Computed values

Rb4ZrTiSb4 (I222) was studied in DFT-PBEsol, where its modulus of rigidity (Hill average) equals 6.09 GPa, its E$_{VRH}$ equals 16.34 GPa, its polycrystalline Poisson's ratio ν (Hill average) equals 0.342, its longitudinal sound velocity v$_{l}$ (polycrystalline) equals 2.537 km s⁻¹ and its speed of sound (shear waves, polycrystal) equals 1.243 km s⁻¹.

Within MACE-MPA-0+D3(BJ) (machine-learned potential), Ag2HgSiSeTe3 (Cm) is found to have a modulus of rigidity (Hill average) of 9.78 GPa, an E$_{VRH}$ of 27.23 GPa, a polycrystalline Poisson's ratio ν (Hill average) of 0.392, a longitudinal sound velocity v$_{l}$ (polycrystalline) of 2.946 km s⁻¹, a speed of sound (shear waves, polycrystal) of 1.240 km s⁻¹ and a Debye temperature Θ$_{D}$ from the average sound velocity of 135.0 K.

Within DFT-HSE06, CuZn2P2O8 (P-1) (-3.6% biaxial strain in the (100) plane) is found to have an average volume per atom of 10.7 A^3/atom.

tetragonal Pb$_{2}$HgSeTe$_{2}$ (I4/mmm) was studied in DFT-PBEsol (remark: without LO-TO splitting), where its highest-frequency Γ mode without LO–TO splitting equals 161 cm⁻¹.

Within r2SCAN+D3(BJ), Ga3PAs2 (I-4m2) is found to have a calculated band gap of 1.47 eV.

Within OFR2, V2Pd3Au3 (Fmmm) is found to have a DOS near E$_{F}$ (about ±0.2 eV) of 0.937 states/eV per atom, a spin polarization near the Fermi level of 91.49 % and a maximum atom-resolved spin moment of 2.230 μ_B.

Within DFT-r2SCAN, orthorhombic Ta$_{5}$VCoSb (Pmm2) is found to have a DOS near E$_{F}$ (about ±0.2 eV) of 0.877 states/eV per atom, a spin polarization near the Fermi level of 27.34 %, a modulus of rigidity (Hill average) of 79.54 GPa, an E$_{VRH}$ of 209.6 GPa, a maximum atom-resolved spin moment of 1.530 μ_B and a polycrystalline Poisson's ratio ν (Hill average) of 0.318.

Within PET-OMAD-S (machine-learned potential), tetragonal Al$_{2}$GeSe (I$\bar{4}$2d) (at 4 GPa) is found to have a modulus of rigidity (Hill average) of 27.82 GPa, an E$_{VRH}$ of 74.31 GPa, an elastic constant C$_{11}$ of 97.17 GPa, an elastic constant C$_{12}$ of 66.40 GPa, an elastic constant C$_{13}$ of 62.21 GPa and an elastic constant C$_{33}$ of 102.5 GPa.